Simulation summary

freestanding (110)-oriented tetragonal Hf0.5Zr0.5O2 (P42/nmc) thin film with a thickness of 8 cation layers, indexed on a 3.6 × 3.6 × 5.2 Å cell, Hf and Zr in alternate planes, bare | r²SCAN+rVV10 (remark: not checked against measurements; it may have no barrier to the lower form; only metastable) | polar displacement of the cations relative to the anions in the film's middle (in-plane magnitude): 0.079 Å | polar displacement of the cations relative to the anions in the film's middle (out-of-plane magnitude): 0.000 Å